In-Zn-O in the amorphous phase (In:Zn at. ratio 1:1), Zn atom (bonded to 4 O; 3.39 Å from the defect) at an O vacancy holding one H (charge +1; as H on metal; the missing O was bonded to 1 In and 2 Zn; nearest metals Zn at 1.8 Å, In at 2.1 Å, Zn at 2.4 Å, Zn at 3.4 Å and Zn at 3.5 Å) by r²SCAN (remark: not checked against measurements; a learned potential made the glass; the structure isn't a minimum in HSE06; without the cell's charged background, about 0.2 eV higher per unit of positive charge; with the core hole its sign may differ) => Zn 1s binding energy shift without final-state effects, relative to the Zn average in the defect-free film 0.08 eV, initial-state chemical shift of the Zn 1s XPS binding energy from the same atom's defect-free value 0.05 eV
a-InGaZnO (In:Ga:Zn = 5:1:3), Zn atom (bonded to 4 O; 2.63 Å from the defect) at an O vacancy (charge +2; the missing O was bonded to 2 In and 2 Zn; nearest metals Zn at 2.4 Å, In at 2.6 Å, Zn at 2.6 Å, In at 2.7 Å and In at 3.3 Å) by r²SCAN (remark: not checked against measurements; a learned potential made the glass; includes a lasting rearrangement of the glass; without the cell's charged background, about 0.2 eV higher per unit of positive charge; with the core hole its sign may differ) => Zn 1s binding energy shift without final-state effects, relative to the Zn average in the defect-free film -0.02 eV, initial-state chemical shift of the Zn 1s XPS binding energy from the same atom's defect-free value 0.47 eV
Ga-Zn-O in the amorphous phase (Ga:Zn at. ratio 1:2), Zn atom (bonded to 5 O; 3.93 Å from the defect) at an O vacancy (charge 0; the missing O was bonded to 1 Ga and 2 Zn; nearest metals Ga at 1.5 Å, Zn at 1.5 Å, Zn at 1.9 Å, Ga at 3.0 Å and Zn at 3.3 Å) by r²SCAN (remark: not checked against measurements; a learned potential made the glass; with the core hole its sign may differ) => Zn 1s binding energy shift without final-state effects, relative to the Zn average in the defect-free film -0.02 eV, initial-state chemical shift of the Zn 1s XPS binding energy from the same atom's defect-free value -0.07 eV
amorphous In-Ga-Zn oxide (In:Ga:Zn = 1:1:4), Zn atom (bonded to 4 O; 3.35 Å from the defect) at an O vacancy with one H 2.1 Å away (charge -1; as H on metal; the missing O was bonded to 1 Ga and 2 Zn; the metals nearest to the vacant site are Ga at 1.5 Å, Zn at 1.6 Å, Zn at 1.9 Å, Ga at 3.3 Å and Zn at 3.4 Å) by r²SCAN (remark: not checked against measurements; a learned potential made the glass; it may ionize in a larger cell; metals trap two of the electrons, and in HSE06 such forms are almost never as stable as charge +1; without the cell's charged background, about 0.2 eV higher per unit of positive charge; with the core hole its sign may differ) => Zn 1s binding energy shift without final-state effects, relative to the Zn average in the defect-free film 0.24 eV, initial-state chemical shift of the Zn 1s XPS binding energy from the same atom's defect-free value 0.03 eV
Ga-Zn-O in the amorphous phase (Ga:Zn at. ratio 2:1), Zn atom (bonded to 4 O; 3.79 Å from the defect) at an O vacancy (charge +2; the missing O was bonded to 2 Ga and 1 Zn; nearest metals Ga at 1.9 Å, Ga at 2.0 Å, Zn at 2.0 Å, Zn at 3.2 Å and Ga at 3.3 Å) by r²SCAN (remark: not checked against measurements; a learned potential made the glass; includes a lasting rearrangement of the glass; without the cell's charged background, about 0.2 eV higher per unit of positive charge; with the core hole its sign may differ) => Zn 1s binding energy shift without final-state effects, relative to the Zn average in the defect-free film -0.15 eV, initial-state chemical shift of the Zn 1s XPS binding energy from the same atom's defect-free value 0.14 eV
a-InGaZnO (In:Ga:Zn = 5:1:6), Zn atom (bonded to 5 O; 2.61 Å from the defect) at interstitial H (charge +1; as a hydroxyl; nearest metals Zn at 2.4 Å, Ga at 2.6 Å, Zn at 2.6 Å, Zn at 2.7 Å and In at 2.8 Å) by r²SCAN (remark: not checked against measurements; a learned potential made the glass; without the cell's charged background, about 0.2 eV higher per unit of positive charge; with the core hole its sign may differ) => Zn 1s binding energy shift without final-state effects, relative to the Zn average in the defect-free film 0.08 eV, initial-state chemical shift of the Zn 1s XPS binding energy from the same atom's defect-free value 0.04 eV
amorphous In-Zn oxide (In:Zn = 1:3), Zn atom (bonded to 5 O; 3.75 Å from the defect) at an O vacancy holding one H (charge -1; as H on metal; the missing O was bonded to 1 In and 3 Zn; nearest metals In at 1.7 Å, Zn at 1.9 Å, Zn at 2.0 Å, Zn at 2.2 Å and Zn at 3.1 Å) by r²SCAN (remark: not checked against measurements; a learned potential made the glass; it may ionize in a larger cell; metals trap two of the electrons, and in HSE06 such forms are almost never as stable as charge +1; without the cell's charged background, about 0.2 eV higher per unit of positive charge; with the core hole its sign may differ) => Zn 1s binding energy shift without final-state effects, relative to the Zn average in the defect-free film -0.14 eV, initial-state chemical shift of the Zn 1s XPS binding energy from the same atom's defect-free value -0.07 eV
In-Zn-O in the amorphous phase (In:Zn at. ratio 1:5), Zn atom (bonded to 4 O; 3.59 Å from the defect) at an O vacancy (charge 0; the missing O was bonded to 2 In and 2 Zn; nearest metals In at 1.7 Å, Zn at 1.9 Å, Zn at 2.1 Å, In at 2.9 Å and Zn at 3.2 Å) by r²SCAN (remark: not checked against measurements; a learned potential made the glass; it may ionize in a larger cell; with the core hole its sign may differ) => Zn 1s binding energy shift without final-state effects, relative to the Zn average in the defect-free film 0.19 eV, initial-state chemical shift of the Zn 1s XPS binding energy from the same atom's defect-free value 0.01 eV
amorphous In-Ga-Zn oxide (In:Ga:Zn = 1:2:1), Zn atom (bonded to 4 O; 3.20 Å from the defect) at interstitial H (charge -1; as a hydroxyl; nearest metals Zn at 2.2 Å, Ga at 2.2 Å, In at 2.7 Å, Zn at 2.8 Å and Ga at 3.1 Å) by r²SCAN (remark: not checked against measurements; a learned potential made the glass; metals trap two of the electrons, and in HSE06 such forms are almost never as stable as charge +1; without the cell's charged background, about 0.2 eV higher per unit of positive charge; with the core hole its sign may differ) => Zn 1s binding energy shift without final-state effects, relative to the Zn average in the defect-free film 0.19 eV, initial-state chemical shift of the Zn 1s XPS binding energy from the same atom's defect-free value -0.03 eV
In-Zn-O in the amorphous phase (In:Zn at. ratio 2:1), Zn atom (bonded to 4 O; 3.71 Å from the defect) at interstitial H (charge -1; as H on metal; nearest metals In at 1.8 Å, In at 2.0 Å, Zn at 2.9 Å, Zn at 3.1 Å and In at 3.4 Å) by r²SCAN (remark: not checked against measurements; a learned potential made the glass; usually not the lowest form at this charge; without the cell's charged background, about 0.2 eV higher per unit of positive charge; with the core hole its sign may differ) => Zn 1s binding energy shift without final-state effects, relative to the Zn average in the defect-free film -0.47 eV, initial-state chemical shift of the Zn 1s XPS binding energy from the same atom's defect-free value -0.10 eV
amorphous In-Ga-Zn oxide (In:Ga:Zn = 1:1:2), Zn atom (bonded to 4 O; 2.02 Å from the defect) at an O vacancy (charge +2; the missing O was bonded to 1 In and 2 Zn; nearest metals Zn at 2.0 Å, Zn at 2.4 Å, In at 2.7 Å, Ga at 3.1 Å and Ga at 3.5 Å) by r²SCAN (remark: not checked against measurements; a learned potential made the glass; without the cell's charged background, about 0.2 eV higher per unit of positive charge; with the core hole its sign may differ) => Zn 1s binding energy shift without final-state effects, relative to the Zn average in the defect-free film 0.45 eV, initial-state chemical shift of the Zn 1s XPS binding energy from the same atom's defect-free value 0.39 eV
amorphous In-Zn oxide (In:Zn = 1:2), Zn atom (bonded to 4 O; 3.30 Å from the defect) at interstitial H (charge -1; as H on metal; nearest metals Zn at 1.6 Å, Zn at 1.8 Å, Zn at 2.5 Å, In at 2.9 Å and Zn at 3.3 Å) by r²SCAN (remark: not checked against measurements; a learned potential made the glass; usually not the lowest form at this charge; without the cell's charged background, about 0.2 eV higher per unit of positive charge; with the core hole its sign may differ) => Zn 1s binding energy shift without final-state effects, relative to the Zn average in the defect-free film -0.06 eV, initial-state chemical shift of the Zn 1s XPS binding energy from the same atom's defect-free value 0.07 eV
a-InGaZnO (In:Ga:Zn = 2:1:2), Zn atom (bonded to 4 O; 2.38 Å from the defect) at interstitial H (charge +1; as a hydroxyl; nearest metals Zn at 2.4 Å, In at 2.7 Å, In at 2.7 Å, In at 2.8 Å and Zn at 2.9 Å) by r²SCAN (remark: not checked against measurements; a learned potential made the glass; without the cell's charged background, about 0.2 eV higher per unit of positive charge; with the core hole its sign may differ) => Zn 1s binding energy shift without final-state effects, relative to the Zn average in the defect-free film 0.33 eV, initial-state chemical shift of the Zn 1s XPS binding energy from the same atom's defect-free value 0.02 eV
Ga-Zn-O in the amorphous phase (Ga:Zn at. ratio 1:1), Zn atom (with a share of the trapped electrons; neighbours O at 1.96, 2.08 and 2.09 Å; nearest metal Zn at 2.39 Å; 1.78 Å from the defect) at an O vacancy holding one H (charge -1; as H on metal; the missing O was bonded to 1 Ga and 3 Zn; nearest metals Zn at 1.7 Å, Ga at 1.7 Å, Zn at 1.8 Å, Zn at 2.1 Å and Zn at 3.7 Å) by r²SCAN (remark: not checked against measurements; a learned potential made the glass; it may ionize in a larger cell; metals trap two of the electrons; without the cell's charged background, about 0.2 eV higher per unit of positive charge; with the core hole its sign may differ) => Zn 1s binding energy shift without final-state effects, relative to the Zn average in the defect-free film 0.15 eV, initial-state chemical shift of the Zn 1s XPS binding energy from the same atom's defect-free value 0.17 eV
a-InGaZnO (In:Ga:Zn = 1:4:1), Zn atom (bonded to 5 O; 3.51 Å from the defect) at an O vacancy holding one H (charge -1; as H on metal; the missing O was bonded to 2 Ga and 1 Zn; nearest metals Ga at 1.5 Å, Ga at 1.5 Å, Zn at 2.1 Å, Zn at 3.5 Å and Zn at 3.6 Å) by r²SCAN (remark: not checked against measurements; a learned potential made the glass; metals trap two of the electrons, and in HSE06 such forms are almost never as stable as charge +1; without the cell's charged background, about 0.2 eV higher per unit of positive charge; with the core hole its sign may differ) => Zn 1s binding energy shift without final-state effects, relative to the Zn average in the defect-free film 0.10 eV, initial-state chemical shift of the Zn 1s XPS binding energy from the same atom's defect-free value -0.09 eV
Ga-Zn-O in the amorphous phase (Ga:Zn at. ratio 1:5), Zn atom (bonded to 5 O; 2.60 Å from the defect) at interstitial H (charge +1; as a hydroxyl; nearest metals Zn at 2.4 Å, Zn at 2.5 Å, Zn at 2.6 Å, Zn at 2.8 Å and Zn at 2.8 Å) by r²SCAN (remark: not checked against measurements; a learned potential made the glass; without the cell's charged background, about 0.2 eV higher per unit of positive charge; with the core hole its sign may differ) => Zn 1s binding energy shift without final-state effects, relative to the Zn average in the defect-free film -0.19 eV, initial-state chemical shift of the Zn 1s XPS binding energy from the same atom's defect-free value 0.10 eV
InGaZnO4 (amorphous, quench rate = 270 K/ps), Zn atom (bonded to 3 O; to 4 O without the defect; 2.15 Å from the defect) at an O vacancy with one H 3.6 Å away (charge -1; as H on metal; the missing O was bonded to 2 In and 1 Ga; the metals nearest to the vacant site are Zn at 1.5 Å, In at 1.9 Å, Zn at 2.1 Å, Zn at 2.6 Å and Ga at 3.0 Å) by r²SCAN (remark: not checked against measurements; a learned potential made the glass; metals trap two of the electrons, and in HSE06 such forms are almost never as stable as charge +1; includes a lasting rearrangement of the glass; without the cell's charged background, about 0.2 eV higher per unit of positive charge; with the core hole its sign may differ) => Zn 1s binding energy shift without final-state effects, relative to the Zn average in the defect-free film 1.07 eV, initial-state chemical shift of the Zn 1s XPS binding energy from the same atom's defect-free value 0.44 eV
a-InGaZnO (In:Ga:Zn = 2:1:3), Zn atom (neighbours O at 1.88, 1.89 and 1.91 Å; nearest metal Ga at 3.20 Å; 2.55 Å from the defect) at an O vacancy (charge +2; the missing O was bonded to 1 Ga and 3 Zn; nearest metals Zn at 2.3 Å, Zn at 2.4 Å, Zn at 2.6 Å, Ga at 3.0 Å and Zn at 3.4 Å) by r²SCAN (remark: not checked against measurements; a learned potential made the glass; without the cell's charged background, about 0.2 eV higher per unit of positive charge; with the core hole its sign may differ) => Zn 1s binding energy shift without final-state effects, relative to the Zn average in the defect-free film 1.01 eV, initial-state chemical shift of the Zn 1s XPS binding energy from the same atom's defect-free value 1.09 eV
a-InGaZnO (In:Ga:Zn = 2:1:1), Zn atom (bonded to 4 O; 3.54 Å from the defect) at an O vacancy (charge 0; the missing O was bonded to 2 In, 1 Ga and 1 Zn; nearest metals Ga at 2.2 Å, Zn at 2.2 Å, In at 2.3 Å, In at 2.6 Å and In at 3.0 Å) by r²SCAN (remark: not checked against measurements; a learned potential made the glass; includes a lasting rearrangement of the glass; with the core hole its sign may differ) => Zn 1s binding energy shift without final-state effects, relative to the Zn average in the defect-free film -0.33 eV, initial-state chemical shift of the Zn 1s XPS binding energy from the same atom's defect-free value -0.16 eV
amorphous In-Ga-Zn oxide (In:Ga:Zn = 1:3:6), Zn atom (bonded to 4 O; 3.69 Å from the defect) at interstitial H (charge -1; as H on metal; nearest metals Zn at 1.7 Å, Ga at 1.7 Å, Zn at 2.5 Å, Zn at 2.9 Å and Zn at 3.1 Å) by r²SCAN (remark: not checked against measurements; a learned potential made the glass; usually not the lowest form at this charge; without the cell's charged background, about 0.2 eV higher per unit of positive charge; with the core hole its sign may differ) => Zn 1s binding energy shift without final-state effects, relative to the Zn average in the defect-free film -0.14 eV, initial-state chemical shift of the Zn 1s XPS binding energy from the same atom's defect-free value -0.10 eV
a-InGaZnO (In:Ga:Zn = 3:2:1), Zn atom (bonded to 4 O and 1 H; to 4 O without the defect; 1.77 Å from the defect) at an O vacancy holding one H (charge -1; as H on metal; the missing O was bonded to 1 In, 1 Ga and 2 Zn; nearest metals Ga at 1.8 Å, Zn at 2.1 Å, In at 2.4 Å, Zn at 2.7 Å and Ga at 3.2 Å) by r²SCAN (remark: not checked against measurements; a learned potential made the glass; it may ionize in a larger cell; metals trap two of the electrons, and in HSE06 such forms are almost never as stable as charge +1; without the cell's charged background, about 0.2 eV higher per unit of positive charge; with the core hole its sign may differ) => Zn 1s binding energy shift without final-state effects, relative to the Zn average in the defect-free film 0.43 eV, initial-state chemical shift of the Zn 1s XPS binding energy from the same atom's defect-free value 0.06 eV